DFT results

Crystal  Symmetry  Functional  Remark  Formation energy from the elements [eV/atom]
LaPd4Ag2  #139  DFT-r2SCAN  -  -0.47
Sc3ZnN  #176  DFT-PBEsol  -  -0.94
Nb4AlSiC2  #187  DFT-r2SCAN  -  -0.63
Al2BiPTe4  #10  DFT-PBEsol  -  -0.01
Ir3Zn  #123  SevenNet-l3i5 (machine-learned potential)  -  -0.03
InGa2Sb3  #12  PET-OMAD-S (machine-learned potential)  -  -0.02
ordered In0.8Ga0.2As0.2Sb0.8  #160  rMS-RPBEl  -  -0.12
Cu4SnSb10  #160  DFT-PBEsol  -  0.24
CdHg5Se3Te3  #156  WC  doubtful: it includes the strain energy of another functional's geometry  -0.21
Al2PbBr6  #146  PET-OMat-S+D3(BJ) (machine-learned potential)  -  -1.17
ordered InSbTe0.5S1.5Se  #6  PET-OMat-S+D3(BJ) (machine-learned potential)  -  -0.28
ordered AgGaS0.5Te1.5  #156  PET-OMAD-S (machine-learned potential)  doubtful: it includes the strain energy of another functional's geometry  0.00
CrHfWN3  #156  DFT-HSE06  -  -0.43
TiV5Sn2  #115  r2SCAN+SOC  doubtful: it includes the strain energy of another functional's geometry  -0.12
AgCuAl  #107  DFT-HSE06  -  -0.12
LuScHf2Ge8  #8  BEEF-vdW  -  -0.47
KNa2BN2  I4/mmm  DFT (LDA)  -  -0.86
VCo  #221  PET-OMat-S (machine-learned potential)  -  -0.09
orthorhombic PdSn  -  MACE-MPA-0 (machine-learned potential)  -  -0.53
InGa2AlSb4  I-42m  DFT-r2SCAN  -  -0.24
AgZnIn2  #38  DFT-r2SCAN  -  0.02
ScSbO4  #88  MACE-MPA-0 (machine-learned potential)  -  -2.40
KBaSeBr  #123  DFT (LDA)  -  -1.99
Ca2AuGa3  #8  r2SCAN+SOC  -  -0.69